r2SCAN run on BaPbSn2O6 (P4/mmm), uniaxially strained by -0.5% along [001] finished: effective mass of electrons = 0.25 m_e
mBJ run on R-phase BiFeO3, biaxial ε∥ = +2.4%, (0001) plane finished: effective mass of electrons = 3.99 m_e
PBE run on BaZnNF (P4/nmm) finished: effective mass of electrons = 0.31 m_e
r²SCAN+rVV10 run on CaSrSn2O6 (I-42m) finished: effective mass of electrons = 0.32 m_e